surface reaction Ru(CH3)(CO)_ads → Ru(CH3)_ads + CO_ads over Ru(0001) by harmonic transition-state theory on RPBE//rev-vdW-DF2 -> log10(kf/s⁻¹) at 200 °C 10.3, log10(kf/s⁻¹) at 300 °C 10.8, log10(kf/s⁻¹) at 400 °C 11.2, log10 kb (s⁻¹ per site, unit coverages) at 300 °C 8.1
the reaction CH3NH2* → CH3* + NH2* on Mo(110) by harmonic transition-state theory on rev-vdW-DF2 (remark: this method missed its lab check on barriers; a lower path, on which other bonds change too, may exist; probably too high; only an estimate, as no saddle converged) -> log10(kf/s⁻¹) at 200 °C -1.1, log10(kf/s⁻¹) at 300 °C 1.2, log10(kf/s⁻¹) at 400 °C 2.9, log10 kb (s⁻¹ per site, unit coverages) at 300 °C -10.0, log10 of the reaction probability per incident gas molecule at 300 °C -4.5